DFT results

Formula  System  Functional  Result
gaseous La(iPr-amd)3  iPr-amd: N,N'-diisopropylacetamidinato  PBE0-D3(BJ)  closest La-N separation between the central atom and its ligands 2.487 Å; maximum La-N distance between the central atom and its ligands 2.533 Å; IAO atomic charge at the La centre 1.21 e; Q_Bader of the central La 2.18 e
gaseous La(iPr-fmd)2⁺  singlet, cation of: bis(N,N'-diisopropylformamidinato)lanthanum  ωB97X-D3(BJ)  shortest center-to-ligand La-N distance 2.366 Å; largest La–N separation between centre and ligand 2.464 Å; smallest ∠(N–La–N) 57 deg; θ_max(N–La–N) 153 deg